Computed values

Compound & Space group & Case & Functional & Volume [Å³ per atom] \\
\hline
HgZn$_{7}$SeTe$_{7}$ & No. 6 & -1% uniaxial strain along [001] & PBE & 29.5 \\
Al$_{5}$B$_{2}$P$_{7}$ & No. 44 & -1.5% biaxial strain in the (001) plane & GFN1-xTB (tight binding) & 18.3 \\